First-principles data

Crystal  Space group  System  Theory  Remark  Result
orthorhombic MgCa3O4  Cmmm, orthorhombic  O interstitial  HSE06 hybrid DFT  -  E(0/2-) - E_VBM 3.48 eV; E_CBM - E(0/2-) 2.13 eV
monoclinic Hf4Ca3SrO12  Pm, monoclinic  N substitutional on O, crystallographic site 2c, frac. coords. [0.69, 0.31, 0.66]  DD-RSH-CAM  further charges may be stable  E(3+/2+) - E_VBM 2.50 eV; E_CBM - E(3+/2+) 5.01 eV; E(2+/+) - E_VBM 2.57 eV; E_CBM - E(2+/+) 4.94 eV; E(+/0) - E_VBM 2.86 eV; E_CBM - E(+/0) 4.65 eV
(112)-oriented tetragonal Au4AgBa2Sb3 surface  P-4m2, tetragonal  AuSb-terminated, with Ba2AgAu2Sb beneath  r2SCAN+rVV10  -  surface energy per unit area 0.73 J/m^2
InTeCl  P21/c  (110) surface, ending in Cl over TeCl  r2SCAN+rVV10  -  surface energy per unit area 0.23 J/m^2